Computed values

Calculations on the (100) facet of ordered Cd0.5Hg0.5S (P-4m2) (slab thickness = 18.6 Å) with DFT-LDA yield an ionization potential of 5.74 eV.

With r2SCAN meta-GGA, we obtain for the (010) facet of CuNbO3 (P-1) (slab thickness = 13.5 Å) an ionization potential of 5.28 eV.

With DFT (PBEsol), we obtain for the (010) facet of Hg2InSe (C2/m) (slab thickness = 10.2 Å) an ionization potential of 4.57 eV.

With TASK, we obtain for the (11-20) surface of LiSrP (P-6m2) (6.4 Å film) an ionization potential of 2.81 eV.